formula & space group & functional & net magnetic moment μ [μ_B/atom] \\
\hline
Sr$_2$CeNpAs$_4$ & No. 10 & r2SCAN+rVV10 & 0.00 \\